We ran r2SCAN+SOC on MnP-type molybdenum monoarsenide (r2SCAN cell and atomic positions, with c > a > b) and found that its average Fermi velocity is 3.57 ×10⁵ m/s.
When a substitutional lithium impurity at the yttrium site in cubic yttrium(III) oxide (8a site, CN = 6 (O), d<sub>avg</sub> = 2.28 Å) is calculated with r²SCAN (remark: this charge state isn't settled), the μ_Li in the PAW sphere at defect charge state q = +1 is 0.00 μB.
When the reaction Al(CH3)3* → Al(CH3)2* + CH3* on Al-terminated θ-CuAl2(001) precovered with 1.6 hfac per nm² (1.83 nm² cell, hfac: hexafluoroacetylacetonate) is calculated with rev-vdW-DF2 (remark: this method missed its lab check on clean surfaces' barriers; the barrier may be far too high, as the path may not begin at the reactant's lowest pose; the surface itself rearranges; the layer rearranges into a higher form than its reference, and a lower one may exist; the clean surface's cell may differ in width), the change in transition-state energy from the clean surface, with both energies relative to the gas is 0.20 eV.
When an O atom (bonded to 1 In and 2 Ga; 3.70 Å from the defect) at an O vacancy holding one H (charge +1; as H on metal; the missing O was bonded to 3 Ga; nearest metals Ga at 1.7 Å, Ga at 2.7 Å, Zn at 3.2 Å, Ga at 3.3 Å and Zn at 3.5 Å) in non-crystalline In–Ga–Zn oxide with [In]:[Ga]:[Zn] = 1:2:1 is calculated with r²SCAN (remark: such values missed their lab check; a learned potential made the glass), the ¹⁷O NMR quadrupolar coupling parameter C_Q is 5.73 MHz and the quadrupolar asymmetry parameter η<sub>Q</sub> is 0.77.
When a substrate-free layer, 0.59 nm thick, parallel to the (101) plane of molybdenum disilicide (MoSi<sub>2</sub>) in I4/mmm, #139 (6 atomic layers thick, terminated on each side by Si 0.99 Å above the next Mo plane before relaxation, ordered top-side O adsorption at 7.4×10¹⁴ atoms/cm²) is calculated with r²SCAN (remark: this method missed its lab check on elements' work functions), the mean work function φ (upper and lower surfaces) is 5.79 eV.
When the gas-phase reaction SiI3OC(CH3)(CHC(CH3)(O)) → CH3C(O)CHCCH2 + SiI3OH is calculated with transition-state theory on CCSD(T)//PBE0-D3(BJ) with Lindemann falloff (remark: the same calculation in ωB97M-V missed its lab check on main-group rates), the log10 of the rate constant in s⁻¹ at 300 °C in 100 Pa of N<sub>2</sub> is -13.5.
We ran DD-PBE0 on HSE06 geometries on Ge on Si's site next to a vacancy of Si in diamond cubic Si in Fd-3m (charge -1, spin 3/2, about C3v symmetry, nucleus: Si with 4 Si at 2.36 to 2.37 Å, 3.94 Å from the atom with the most spin, mean of 3 alike) (remark: the ground state is unsure) and found that its net unpaired spin inside the atomic Voronoi polyhedron is 0.034 electrons.
We ran DD-PBE0 on HSE06 geometries on the complex formed by a nitrogen vacancy and a substitutional magnesium impurity at the silicon site in β-silicon nitride (charge -2, spin 1/2, on the N site with 3 Si at a mean 1.73 Å, about Cs symmetry, nucleus: Mg with 3 N at 1.99 to 2.00 Å, part of the defect, 2.72 Å from the atom with the most spin) (remark: the isotropic part lacks core polarization) and found that its isotropic hyperfine constant a(²⁵Mg) is 1.70 MHz and its ²⁵Mg axial hyperfine parameter b (A∥ = a + 2b) is -1.09 MHz.
When a Zn atom (bonded to 4 O; to 5 O without the defect; 2.41 Å from the defect) at interstitial H (charge -1; as a hydroxyl; nearest metals Zn at 2.4 Å, Ga at 2.7 Å, In at 2.8 Å, In at 2.9 Å and Zn at 3.3 Å) in amorphous InGaZnO<sub>4</sub> is calculated with r²SCAN (remark: such values missed their lab check; a learned potential made the glass; metals trap two of the electrons, and in HSE06 such forms are almost never as stable as charge +1; includes a lasting rearrangement of the glass), the ⁶⁷Zn quadrupolar coupling constant C_Q is 27.3 MHz and the quadrupolar asymmetry parameter η<sub>Q</sub> is 0.16.
When a substitutional indium impurity at the aluminum site in nickel monoaluminide (NiAl) in Pm-3m, #221 is calculated with r²SCAN (remark: not checked against measurements), the ΔE<sub>f</sub> relative to the most stable In site (Ni-rich limit set by E<sub>f</sub> = 0 for a native defect) is 0.00 eV, the ΔE<sub>f</sub> relative to the most stable In site (Al-rich limit set by E<sub>f</sub> = 0 for a native defect) is 0.00 eV and the E<sub>f</sub> − E<sub>f</sub>,min for In sites at mid-range chemical potentials is 0.00 eV.
We ran r2SCAN+rVV10 on Ga(NMe2)3 adsorbed on bare bixbyite In2O3(111) (not dissociated, surface concentration 0.56E14 cm-2) (remark: the gap nearly closes, so it's sensitive to the cell and method) and found that its shortest interfacial N-In bond, adsorbate N to substrate In is 2.29 Å, its shortest interfacial Ga-O bond, adsorbate Ga to substrate O is 1.89 Å, its largest Δr(Ga–N) upon adsorption is 0.164 Å and its largest Δr(C–N) upon adsorption is 0.033 Å.
When SiH<sub>2</sub>N(CH<sub>3</sub>)<sub>2</sub>* → SiHN(CH<sub>3</sub>)<sub>2</sub>* + H* on Mo(110) is calculated with harmonic transition-state theory on optB88-vdW//rev-vdW-DF2 (remark: the same calculation in rev-vdW-DF2 missed its lab check on barriers), the 200 °C forward rate constant, log10(k/s⁻¹) is 11.6, the 300 °C forward rate constant, log10(k/s⁻¹) is 12.0, the 400 °C forward rate constant, log10(k/s⁻¹) is 12.2 and the base-10 logarithm of the per-site reverse rate constant in s⁻¹ at 300 °C and unit coverages is 7.8.
When wurtzite AlN with La on 8.33% of the cation sites ((0001) film at -1% biaxial strain, one quasi-random Al44La4N48 cell, uniform polarization reversal through the layered hexagonal structure) is calculated with LDA (remark: not checked against measurements), the polarization reversal barrier is 488.3 meV per formula unit, the energy difference between the reversed and initial states at fixed dopant positions is 0.8 meV per formula unit and the ferroelectric polarization P<sub>s</sub> along c, half of the total reversal 2P_s is 133.3 μC cm⁻².
When Al(CH3CH(CH2)CH3)3 adsorbed on Al/Co-terminated CoAl(110) precovered with 3.8 CO per nm² (1.6 nm² cell) is calculated with rev-vdW-DF2 (remark: an adsorbed state may be short-lived; it may split as it lands), the nearest-neighbour Al_ads–Co_surf distance is 2.59 Å, the minimum Al-Al bond length between adsorbate and surface is 2.80 Å, the nearest-neighbour C_ads–Co_surf distance is 2.35 Å, the nearest-neighbour H_ads–Co_surf distance is 1.73 Å, the longest aluminum-carbon bond length in the adsorbate is 2.08 Å and the d<sub>max</sub>(C-C) within the adsorbate is 1.55 Å.
We ran PBEsol + Landauer transport on the Al-terminated θ-CuAl2(110) / 6 atomic planes of rock-salt TiN(001) / Al-terminated θ-CuAl2(110) junction (bottom layer first, near-coincidence cell with 5, 12 and 5 surface unit cells, strain no more than 2.8%, twist angles between neighbouring crystals' close-packed directions θ<sub>1</sub> = 16°, θ<sub>2</sub> = 16°) (remark: the same calculation in r2SCAN missed its lab check on sharp joins of pure metals; an idealized interface; may not be converged; a lower structure may exist) and found that its specific resistance is 3.20 fΩ m², its mean probability of electron backscattering at the interface is 74.7 % and its Landauer conductance per unit area is 0.2333 ×10¹⁵ S/m².
We ran binary-encounter-Bethe (BEB) theory on Hartree-Fock orbitals with an ωB97M-V threshold on gaseous InHEt2 (name: diethylhydridoindium) (remark: not checked against measurements) and found that its Maxwellian EII rate coefficient at kT_e = 2 eV is 5e-16 m³/s, its Maxwellian EII rate coefficient at kT_e = 3 eV is 3.6e-15 m³/s, its Maxwellian EII rate coefficient at kT_e = 5 eV is 2.2e-14 m³/s and its Maxwellian EII rate coefficient at kT_e = 10 eV is 1.1e-13 m³/s.
We ran r²SCAN on a Zn atom (bonded to 4 O; to 5 O without the defect; 2.30 Å from the defect) at interstitial H (charge +1; as a hydroxyl; nearest metals Zn at 2.3 Å, Ga at 2.5 Å, Zn at 2.5 Å, In at 2.6 Å and Zn at 2.9 Å) in amorphous In-Ga-Zn oxide (In:Ga:Zn = 1:1:4) (remark: not checked against measurements; a learned potential made the glass; includes a lasting rearrangement of the glass; without the cell's charged background, about 0.2 eV higher per unit of positive charge; with the core hole its sign may differ) and found that its initial-state zinc 1s core-electron binding energy minus its mean value in the film without defects is 0.28 eV and its Zn 1s BE shift (initial state only, same atom, defective minus pristine) is 0.34 eV.
We ran transition-state theory on r2SCAN+rVV10 on RuO4 adsorbed on a full inhibitor layer of 1,2,4-triazole (bound by triazole → C2H2N3* + ½ H2; 5.4 per nm²), less one molecule per cell, on clean copper (111) surface (cell footprint 1.48 nm²) (remark: not checked against measurements; the inhibitors move aside, over an unknown barrier; with estimated vibrations) and found that its Arrhenius activation energy of molecular desorption at 250 °C is 3.44 eV, its log10 of the prefactor of molecular desorption in s⁻¹ at 250 °C is 17.0, its base-10 logarithm of the rate constant for desorption of the intact molecule in s⁻¹ at 150 °C is -24.0, its base-10 logarithm of the rate constant for desorption of the intact molecule in s⁻¹ at 250 °C is -16.1 and its base-10 logarithm of the rate constant for desorption of the intact molecule in s⁻¹ at 350 °C is -10.8.
When free-standing TiO<sub>2</sub> in the rutile structure (P42/mnm, (110) slab, thickness = 4 cation layers) (2×1 supercell, 2 × (O adsorbed as peroxide) per 38 Å² cell on each surface) is calculated with one-shot HSE06 on r2SCAN+rVV10 orbitals and geometries (remark: not checked against measurements; one-shot gaps come out too wide in this compound; the k-mesh can miss a band edge), the EA (bulk band edge, mean of both faces) is 4.61 eV.
We ran r2SCAN-D4//ωB97X-D3(BJ) on gaseous HfF3(NMe2) (name: (dimethylamido)trifluorohafnium) (remark: not checked against measurements) and found that its vertical ionization potential is 8.84 eV, its electron affinity (adiabatic) is 0.10 eV and its anion VDE is 1.68 eV.
When the complex formed by a nitrogen vacancy and a substitutional magnesium impurity at the gallium site in gallium(III) nitride (GaN) (charge 0, atom: Mg with 3 N at 2.00 Å, part of the defect) is calculated with HSE06 ΔSCF on r2SCAN geometries (remark: such values missed their lab check, which had only other elements; the frozen core may make Mg's shifts 10 to 20% too large), the Mg 2p binding energy minus that of magnesium substituting for gallium in charge state -1 is 1.11 eV.
We ran rev-vdW-DF2 on solid Os3(C5HF6N2)(CO)10H (C5HF6N2 has SMILES FC(F)(F)c1cc(C(F)(F)F)[n-]n1) (molecular crystal, space group P21/c, 4 formula units per primitive cell) and found that its volumetric mass density is 3.279 g/cm^3 and its unique-axis lattice constant is 7.582 Å.
We ran PBE0-D3(BJ)//ωB97X-D3(BJ) on gaseous Hf(SiH3)(OMe)3 (name: trimethoxo(silyl)hafnium) (remark: not checked against measurements; the ion is at best metastable; a dipole-bound anion wouldn't show in this basis) and found that its electron affinity (adiabatic) is -0.16 eV.
When bis(dimethylamino)dimethylsilane adsorbed on hydroxylated m-ZrO<sub>2</sub>(-111) slab carrying 4.5 bridging OH per nm² (1.33 nm² periodic slab, gas held at 10 Pa) is calculated with transition-state theory on r2SCAN+rVV10 (remark: not checked against measurements; includes a rearrangement of the surface), the log10 of the equilibrium site occupancy (fraction of sites) by the intact molecule at 250 °C, neglecting reactions is -2.9.